Calculated properties

RPBE//rev-vdW-DF2 run on Ti(CH3)(NH2)Cl3* dissociation to Ti(CH3)(NH)Cl3* + H* on the TiN(100) surface exposing both N and Ti finished: energy barrier for the surface reaction from the adsorbed initial state = 1.42 eV
rev-vdW-DF2 run on CCC(C)CCHCO(ads) → CHCC(C)CC(ads) + CO(ads) on Ru(10-11) (remark: this method missed its lab check) finished: energy barrier for the surface reaction from the adsorbed initial state = 0.67 eV
RPBE//rev-vdW-DF2 run on decomposition of surface-bound CHOH to surface-bound COH and hydrogen adatom on Mo(321) finished: energy barrier for the surface reaction from the adsorbed initial state = 0.39 eV
rev-vdW-DF2 run on elementary step SiFI* + * → SiF* + I* on tetragonal WSi2(112) with Si termination (remark: this method missed its lab check; the saddle is mainly another motion than the bond's breaking) finished: energy barrier for the surface reaction from the adsorbed initial state = 0.06 eV
r2SCAN+rVV10//rev-vdW-DF2 run on decomposition of surface-bound BF2 to surface-bound BF and fluorine adatom on Rh(211) (remark: the same calculation in rev-vdW-DF2 missed its lab check; the slab's lower magnetic state isn't used) finished: energy barrier for the surface reaction from the adsorbed initial state = 0.80 eV
r2SCAN+rVV10//rev-vdW-DF2 run on Mo(PF3)* → Mo* + PF3* on Si-terminated MoSi2(112) in its tetragonal structure (remark: the same calculation in rev-vdW-DF2 missed its lab check) finished: energy barrier for the surface reaction from the adsorbed initial state = 1.59 eV
optB88-vdW//rev-vdW-DF2 run on NH3* dissociation to NH2* + H* on the NiSi(111) surface exposing both Ni and Si (remark: the same calculation in rev-vdW-DF2 missed its lab check) finished: energy barrier for the surface reaction from the adsorbed initial state = 0.71 eV, TS energy vs. gas-phase reactant = -0.42 eV
RPBE//rev-vdW-DF2 run on the reaction SiH* → H* + Si* on Cu(111) finished: energy barrier for the surface reaction from the adsorbed initial state = 0.55 eV
r2SCAN+rVV10//rev-vdW-DF2 run on reaction Ru(Me-amd)* → Ru(CH3NC(CH3)NCH2)* + H* on Al-terminated RuAl(100), Me-amd: N,N'-dimethylacetamidinate (remark: the same calculation in rev-vdW-DF2 missed its lab check; the barrier may be too low, as DFT didn't follow the whole path) finished: energy barrier for the surface reaction from the adsorbed initial state = 0.99 eV
r2SCAN+rVV10//rev-vdW-DF2 run on elementary step Co(CO)* + * → Co* + CO* on CoSi2(110) (Co/Si termination) (remark: the same calculation in rev-vdW-DF2 missed its lab check) finished: energy barrier for the surface reaction from the adsorbed initial state = 0.66 eV
RPBE//rev-vdW-DF2 run on the reaction SiHN(CH3)2* → SiN(CH3)2* + H* on W(110) (remark: the top lies below the separated reactants or products) finished: energy barrier for the surface reaction from the adsorbed initial state = -0.47 eV
rev-vdW-DF2 run on H2O_ad → OH_ad + H_ad on IrSi (011) (Si-terminated, axes b < a < c) (remark: this method missed its lab check) finished: energy barrier for the surface reaction from the adsorbed initial state = 0.21 eV, TS energy vs. gas-phase reactant = -0.51 eV
r2SCAN+rVV10//rev-vdW-DF2 run on SiClI3(ads) → SiClI2(ads) + I(ads) on Si-terminated C54-phase TiSi2(111) (remark: the same calculation in rev-vdW-DF2 missed its lab check) finished: energy barrier for the surface reaction from the adsorbed initial state = 0.25 eV, TS energy vs. gas-phase reactant = -0.43 eV
rev-vdW-DF2 run on dissociation of Mo(HCl)(NH)Cl4* into Mo(NH)Cl4* and HCl* on Mo/N-terminated β-Mo2N(001) (remark: this method missed its lab check) finished: energy barrier for the surface reaction from the adsorbed initial state = 0.41 eV
RPBE//rev-vdW-DF2 run on surface reaction Al(CH3)F* → Al(CH3)* + F* on the Al-terminated γ-TiAl(110) surface finished: energy barrier for the surface reaction from the adsorbed initial state = 0.34 eV
optB88-vdW//rev-vdW-DF2 run on fragmentation of adsorbed Al(CH3)2BrCl into Al(CH3)BrCl and CH3 adspecies on Al-terminated Al3Ta(110) (remark: the same calculation in rev-vdW-DF2 missed its lab check; only an estimate, as no saddle converged) finished: energy barrier for the surface reaction from the adsorbed initial state = 0.98 eV
r2SCAN+rVV10//rev-vdW-DF2 run on the reaction Co(CH3CH(CH2)CH3)(tmeda)Cl* → Co(tmeda)Cl* + CH3CH(CH2)CH3* on Al/Co-terminated CoAl(110), tmeda: tetramethylethylenediamine (remark: the same calculation in rev-vdW-DF2 missed its lab check; a bond is so stretched that an adsorbate may be little more than its pieces; the energy of spin polarization is rev-vdW-DF2's; may be too high, as its change with spin is borrowed; the barrier may be far too high, as the path may not begin at the reactant's lowest pose; the slab's lower magnetic state isn't used) finished: energy barrier for the surface reaction from the adsorbed initial state = 0.70 eV
optB88-vdW//rev-vdW-DF2 run on cyclo[C(CCH)CCHCHCH]* + * → cyclo[C(CCH)CCCHCH]* + H* over Ir(211) (remark: the same calculation in rev-vdW-DF2 missed its lab check) finished: energy barrier for the surface reaction from the adsorbed initial state = 1.17 eV
optB88-vdW//rev-vdW-DF2 run on CH3CH2CHC* dissociation to CH3CHCHC* + H* on the CoSi(100) surface exposing both Co and Si (remark: the same calculation in rev-vdW-DF2 missed its lab check) finished: energy barrier for the surface reaction from the adsorbed initial state = 0.62 eV
r2SCAN+rVV10//rev-vdW-DF2 run on CH2C(CH)CH2* → CH2C(CH)CH* + H* on Ru/Si-terminated RuSi(110) with the CsCl structure (remark: the same calculation in rev-vdW-DF2 missed its lab check) finished: energy barrier for the surface reaction from the adsorbed initial state = 0.76 eV
r2SCAN+rVV10//rev-vdW-DF2 run on reaction Al(C2H5)2(dmap)* → Al(C2H5)2* + dmap* on Al-terminated θ-CuAl2(001), dmap: 1-dimethylamino-2-propoxide (remark: the same calculation in rev-vdW-DF2 missed its lab check; the barrier may be too low, as DFT didn't follow the whole path; the barrier may be far too high, as the path may not begin at the reactant's lowest pose; an earlier saddle may be higher) finished: energy barrier for the surface reaction from the adsorbed initial state = 1.42 eV, TS energy vs. gas-phase reactant = -0.51 eV
optB88-vdW//rev-vdW-DF2 run on the reaction HMe-amd* → Me-amd* + H* on Al/Ni-terminated NiAl(110), HMe-amd: N,N'-dimethylacetamidine, Me-amd: N,N'-dimethylacetamidinate (remark: the same calculation in rev-vdW-DF2 missed its lab check) finished: energy barrier for the surface reaction from the adsorbed initial state = 0.52 eV, TS energy vs. gas-phase reactant = -0.86 eV
RPBE//rev-vdW-DF2 run on O atom transfer from adsorbed MoO2Cl2 to the Si-terminated Mo5Si3(110) surface, leaving MoOCl2* (remark: the saddle has no imaginary mode on a rigid slab; the barrier may be too low, as DFT didn't follow the whole path; it probably has a faster way to split) finished: energy barrier for the surface reaction from the adsorbed initial state = 0.02 eV, TS energy vs. gas-phase reactant = -0.68 eV
optB88-vdW//rev-vdW-DF2 run on SiCl3CH2CHCH2* → CH2CHCH2* + SiCl3* on Ni-terminated δ-Ni2Si(100) (b < a < c) (remark: the same calculation in rev-vdW-DF2 missed its lab check) finished: energy barrier for the surface reaction from the adsorbed initial state = 1.43 eV, TS energy vs. gas-phase reactant = -0.33 eV